First-principles data

Crystal; System; Functional; Remark; Quadrupole coupling C_Q of ¹⁷O [MHz]
low-density amorphous structure of InGaZnO4 at 5.53 grams per cubic centimetre; "O atom (bonded to 2 In and 2 Zn; 3.42 Å from the defect) at an O vacancy holding one H (charge -1; as H on metal; the missing O was bonded to 2 In and 1 Ga; nearest metals In at 1.9 Å, Ga at 1.9 Å, In at 2.1 Å, Zn at 3.9 Å and Zn at 3.9 Å)"; HSE06 on r2SCAN geometries; "such values missed their lab check; a learned potential made the glass; metals trap two of the electrons, and in HSE06 such forms are almost never as stable as charge +1"; 2.88